Calculations on ThRuSi [P4/nmm] with r2SCAN yield a ΔE_f of -0.85 eV atom⁻¹. Calculations on TlGeSbO6 [P312] with r2SCAN+rVV10 yield a ΔE_f of -1.51 eV atom⁻¹. Calculations on CaPb2TeO6 [P21/c] with r2SCAN yield a ΔE_f of -1.72 eV atom⁻¹. Calculations on BiAlTeO6 [P312] with r2SCAN+D4 yield a ΔE_f of -1.89 eV atom⁻¹. With r2SCAN, we obtain for Ba2NiCu2N2 [Cmce] a ΔE_f of -0.35 eV atom⁻¹. Calculations on Cs2IBr [Pmma] with r2SCAN+rVV10 yield a ΔE_f of -1.92 eV atom⁻¹. With r2SCAN, we obtain for RbMoO2(AsO4) [Fddd] a ΔE_f of -1.88 eV atom⁻¹. With r2SCAN+rVV10, we obtain for Ba2PtH [P3m1] a ΔE_f of -0.60 eV atom⁻¹. With r2SCAN, we obtain for RbLiWO4 [I-4] a ΔE_f of -2.40 eV atom⁻¹. With r2SCAN+D4, we obtain for CuAlTe2 [Pmc21] a ΔE_f of -0.39 eV atom⁻¹. Calculations on HgCd2Br6 [R-3m] with r2SCAN+rVV10 yield a ΔE_f of -0.87 eV atom⁻¹. With r2SCAN+rVV10, we obtain for ThIF3 [Pnma] a ΔE_f of -3.67 eV atom⁻¹. With r2SCAN, we obtain for ThCr2Si2-type ScCo2Si2 a ΔE_f of -0.72 eV atom⁻¹. With r2SCAN, we obtain for NaBaScSi2O7 [P21/m] a ΔE_f of -3.20 eV atom⁻¹. With r2SCAN, we obtain for KTa(BO3)2 [R-3] a ΔE_f of -2.77 eV atom⁻¹. With BEEF-vdW, we obtain for CsNaBe2P2 [P-3m1] a ΔE_f of -0.41 eV atom⁻¹. Calculations on BaCo2GeSi [I4mm] with r2SCAN yield a ΔE_f of -0.36 eV atom⁻¹. Calculations on Cu3Ga4Al [R-3m] with r2SCAN yield a ΔE_f of -0.11 eV atom⁻¹. Calculations on YZr4Si3 [Ama2] (spin polarization neglected) with r2SCAN yield a ΔE_f of -0.82 eV atom⁻¹. Calculations on Ba4CuTa3O12 [Cm] with r2SCAN yield a ΔE_f of -3.04 eV atom⁻¹. Calculations on CuGa3S5 [C2] with r2SCAN yield a ΔE_f of -0.77 eV atom⁻¹. With r2SCAN, we obtain for Pt2ZrAl [Fm-3m] a ΔE_f of -1.05 eV atom⁻¹. With r2SCAN, we obtain for K3LuSi2O7 [P63/mmc] a ΔE_f of -2.93 eV atom⁻¹. Calculations on BaY2NiO5 [P4/mbm] with r2SCAN yield a ΔE_f of -3.07 eV atom⁻¹.